First-principles data

[LAK ΔSCF on r²SCAN geometries] low-density amorphous InGaZnO₄ (4.75 g/cm³), Ga atom (with a share of the trapped electrons; neighbours O at 1.83, 1.88 and 1.88 Å; nearest metal In at 2.74 Å; 6.31 Å from the defect) at interstitial H (charge -1; as a hydroxyl; nearest metals In at 2.7 Å, In at 2.8 Å, In at 2.8 Å, Ga at 2.8 Å and Ga at 2.9 Å) (remark: not checked against measurements; a learned potential made the glass; it may ionize in a larger cell; metals trap two of the electrons, and in HSE06 such forms are almost never as stable as charge +1; includes a lasting rearrangement of the glass; without the cell's charged background, about 0.2 eV higher per unit of positive charge): Ga 2p binding energy relative to the average for gallium in the defect-free film = -0.68 eV